- Mo(110)-electrode/monoclinic HfO₂(010)/Mo(110)-electrode structure, Hf atom (bonded to 6 O at 2.10 to 2.29 Å and 1 N at 2.20 Å; bonded to the added N; 2.9 Å into the monoclinic HfO2(010) from the electrode's outer plane) at N on O's site (1.4 Å outside the electrode's outer plane) in a stack: r²SCAN ΔSCF (remark: atoms' shifts narrowly missed their lab check; one small model of the interface; a final state screened by an electron from the metal, up to 1 eV under the poorly screened one; the oxide's binding energies are probably too high) Hf 4f chemical shift with respect to HfF₄ vapour (solid's binding energy from the Fermi level, vapour's from the vacuum level) -8.81 eV